Simulation summary

compound, space group, case, theory, remark, axial ⁹¹Zr hyperfine coupling b (A∥ = a + 2b) [MHz]
monoclinic zirconium dioxide, "P2₁/c, No. 14", "La_Zr–Y_Zr complex, charge -1, spin 1/2, about C1 symmetry, nucleus: Zr with 7 O at 2.02 to 2.37 Å, 2.08 Å from the atom with the most spin", DD-PBE0 on HSE06 geometries, this charge is never the stable one; the isotropic part lacks core polarization, -1.05